When the neutral gallium vacancy (V$_\text{Ga}$) (site 2 of 3) in Ba$_2$PtZn$_3$Ga$_4$ (space group P$\bar{4}$m2) (30-atom supercell, referenced to the pure elements) is calculated with DFT (PBEsol), the formation energy E$_f$ is 1.04 eV.

We ran r2SCAN-L on a neutral native magnesium interstitial (Mg$_\text{i}$) in MgAu$_8$Al$_2$ (space group P$\bar{1}$) (33-atom supercell, referenced to the pure elements) (remark: doubtful: it includes the strain energy of another functional's geometry) and found that its formation energy E$_f$ is -0.02 eV.